LAK predicts that BiNbO4 (space group Cmc21) (+2% uniaxial strain along [010]) has a computed band-gap energy of 2.85 eV. When unstrained BiNbO4 (phase not stated) is measured, the band gap is 2.6 eV.

HSE predicts that InYSe2 (space group Cmme) has a computed band-gap energy of 0.00 eV.

HISS gives Rh4NiCu5 (space group P3m1) (+1% biaxial strain in the (0001) plane) a computed band-gap energy of 0.00 eV.

HSE gives CaZnV2O7 (space group C2) a computed band-gap energy of 4.52 eV.

GW (G0W0 from r2SCAN) predicts that Ca3V2O8 (space group C2/m) has a computed band-gap energy of 5.85 eV. Measurements on Ca3V2O8 (R3c) find an optical gap of 3.5 eV (fundamental absorption boundary, optical absorption).

HSE gives Cd3Zn3SeTe5 (space group P2/m) (at 4.5 GPa) a computed band-gap energy of 0.00 eV.

r²SCAN predicts that Co2Pd6Ni (space group Fmmm) (-1.5% biaxial strain in the (001) plane) has a computed band-gap energy of 0.00 eV.

HSE predicts that NbCoCu4 (space group F-43m) (-3% biaxial strain in the (001) plane) has a computed band-gap energy of 0.00 eV.

SCAN+rVV10 gives ordered Hg0.75Zn0.25Te (space group Fmm2) a computed band-gap energy of 0.00 eV.

B3PW91 predicts that ordered Si0.125Ge0.875 (space group P-4m2) (at 3 GPa) has a computed band-gap energy of 1.34 eV.

PBE0 gives ordered Ga0.25Al0.75Sb0.25As0.75 (space group P3m1) a computed band-gap energy of 1.37 eV.

HSE predicts that LiYNiSn (space group F-43m) has a computed band-gap energy of 0.64 eV.

r²SCAN gives FeB-type MnB (space group Pnma) (+1.5% uniaxial strain along [010], other dimensions held) a computed band-gap energy of 0.00 eV. Experiment gives unstrained MnB (Pnma) a band gap of 0 eV (a metal, no gap).

HSE gives ordered NbSnS3.5Se0.5 (space group P3m1) (at 1 GPa) a computed band-gap energy of 0.00 eV.

revM11 gives orpiment (As2S3) (space group P21/c) (-3.6% uniaxial strain along [001], other dimensions held) a computed band-gap energy of 7.55 eV. Experimentally, unstrained As2S3 (monoclinic, P21/c) has a band gap of 2.6 eV.

GLLB-SC gives Sn2Cd3SeTe4 (space group Cm) a computed band-gap energy of 1.45 eV.

vdW-DF3-opt1 gives Bi2WO6 (space group Aea2) (+2% biaxial strain in the (100) plane) a computed band-gap energy of 2.59 eV.

DFT-LDA gives Ta4Mn (space group I4/m) a computed band-gap energy of 0.00 eV.

HSE gives Ca3Sc2O6 (space group I4/mmm) (on the lattice of Ca3Al2O6) a computed band-gap energy of 4.58 eV.

HSE predicts that MnMoO4 (space group C2/c) (remark: not the ground state) has a computed band-gap energy of 2.04 eV.

HSE gives ordered Al0.5In0.5 (space group Fdd2) a computed band-gap energy of 0.00 eV.

HSE gives SrBeSi (space group Pnma) a computed band-gap energy of 0.00 eV.

HSE gives Sr5N2Se2 (space group C2/m) (at 4 GPa) a computed band-gap energy of 1.66 eV.

HSEsol predicts that TaSe5 (space group Cmcm) (+1% biaxial strain in the (100) plane) has a computed band-gap energy of 0.00 eV.